Calculated properties

compound & case & theory & remark & result \\
\hline
O$_{3}$ adsorbed on β-Si$_{3}$N$_{4}$(0001) bearing 6.0 Si–H bonds and 6.0 NH groups per nm² & molecular adsorption, coverage 0.67 nm⁻² & r2SCAN+rVV10 & the gap nearly closes, so it's sensitive to the cell and method; at best metastable, as a reacted form is lower in r2SCAN+rVV10 & shortest N-H···O hydrogen bond length, from surface H to acceptor O 2.17 Å; largest change in d(O–O) from the free to the adsorbed molecule 0.046 Å \\
HBr on hydroxyl-covered α-Al$_{2}$O$_{3}$ (0001) with μ1-OH and bridging OH densities of 5.1 and 5.1 nm⁻², respectively & molecular adsorption, coverage 0.73 nm⁻² & r2SCAN+rVV10 & at best metastable, as a reacted form is lower in r2SCAN+rVV10 & shortest O-H···Br hydrogen bond length, from surface H to acceptor Br 2.74 Å; largest Br-H bond length change upon adsorption 0.008 Å \\